NH4CdPO4·H2O (Pnma, No. 62) by r2SCAN+rVV10 => average electron effective mass 0.51 m₀
monoclinic Ag2Mo2O7 (P21/c) by r2SCAN => 4d orbital population per Ag atom (occupied states) 9.8, centroid of the occupied Ag 4d PDOS (E_VBM = 0) -1.58 eV, 4d orbital population per Mo atom (occupied states) 3.4, centroid of the occupied Mo 4d PDOS (E_VBM = 0) -5.07 eV, 2p orbital population per O atom (occupied states) 4.8, centroid of the occupied O 2p PDOS (E_VBM = 0) -3.61 eV
Ni5Ti3 (P4/mmm, No. 123) by r2SCAN => mean net atomic charge of Ti from Bader analysis 1.39 e, mean net atomic charge of Ni from Bader analysis -0.83 e
Zr2MoPd (P4/mmm) by r2SCAN => ε2 at 0.5 eV excluding the intraband (Drude) term 68, ε2 at 0.75 eV excluding the intraband (Drude) term 58, ε2 at 1 eV excluding the intraband (Drude) term 49, ε2 at 1.25 eV excluding the intraband (Drude) term 33, ε2 at 1.5 eV excluding the intraband (Drude) term 26, ε2 at 2 eV excluding the intraband (Drude) term 24